r2SCAN+rVV10//rev-vdW-DF2 predicts that the reaction Co(Me-amd)2(g) + 8 N2O(g) → Co(s) + 4 CO2(g) + 4 HCN(g) + 7 H2(g) + 8 N2(g) (Me-amd: N,N'-dimethylacetamidinate) (remark: this method missed its lab check, putting depositions too far uphill) has a ΔE_elec of reaction of -11.38 eV, a ΔG_rxn (200 °C, each gas at 1 bar) of -22.48 eV, a ΔG_rxn (300 °C, each gas at 1 bar) of -24.37 eV and a ΔG_rxn (400 °C, each gas at 1 bar) of -26.29 eV.
optB88-vdW//rev-vdW-DF2 gives the reaction Pt(CH3)2(CO)2(g) + HCHO(g) → Pt(s) + 3 CO(g) + 2 CH4(g) (remark: this method missed its lab check, putting depositions too far uphill) a ΔE_elec of reaction of -0.44 eV, a ΔG_rxn (200 °C, each gas at 1 bar) of -2.35 eV, a ΔG_rxn (300 °C, each gas at 1 bar) of -2.72 eV and a ΔG_rxn (400 °C, each gas at 1 bar) of -3.07 eV.
RPBE//rev-vdW-DF2 gives the reaction NiCp(NO)(g) + 11/2 O2(g) → Ni(s) + 5 CO2(g) + 3/2 H2(g) + NO(g) + H2O(g) (remark: this method missed its lab check, putting depositions too far uphill) a ΔE_elec of reaction of -21.37 eV, a ΔG_rxn (200 °C, each gas at 1 bar) of -22.61 eV, a ΔG_rxn (300 °C, each gas at 1 bar) of -22.84 eV and a ΔG_rxn (400 °C, each gas at 1 bar) of -23.07 eV.
RPBE//rev-vdW-DF2 gives the reaction Ru(C6H6)(chd)(g) + 17/2 CH3OH(g) → Ru(s) + 17/2 CO(g) + 12 CH4(g) (chd: 1,3-cyclohexadiene) (remark: this method missed its lab check, putting depositions too far uphill) a ΔE_elec of reaction of -3.17 eV, a ΔG_rxn (200 °C, each gas at 1 bar) of -11.80 eV, a ΔG_rxn (300 °C, each gas at 1 bar) of -13.34 eV and a ΔG_rxn (400 °C, each gas at 1 bar) of -14.86 eV.
RPBE//rev-vdW-DF2 predicts that the reaction Cu(hfac)(cod)(g) + 13/2 H2O2(g) → Cu(s) + cyclo[CH2CHCHCH2CHCHCHCH](g) + 5 CO2(g) + 5 H2O(g) + 6 HF(g) (cod: 1,5-cyclooctadiene, hfac: hexafluoroacetylacetonate) (remark: this method missed its lab check, putting depositions too far uphill) has a ΔE_elec of reaction of -23.00 eV, a ΔG_rxn (200 °C, each gas at 1 bar) of -29.97 eV, a ΔG_rxn (300 °C, each gas at 1 bar) of -31.32 eV and a ΔG_rxn (400 °C, each gas at 1 bar) of -32.66 eV.
rev-vdW-DF2 predicts that solid tungsten formation via WCl5(g) + 5/4 CH3OH(g) → W(s) + 5/4 CO(g) + 5 HCl(g) (remark: this method missed its lab check, putting depositions too far uphill) has a ΔE_elec of reaction of 2.67 eV, a ΔG_rxn (200 °C, each gas at 1 bar) of -0.36 eV, a ΔG_rxn (300 °C, each gas at 1 bar) of -0.87 eV and a ΔG_rxn (400 °C, each gas at 1 bar) of -1.39 eV.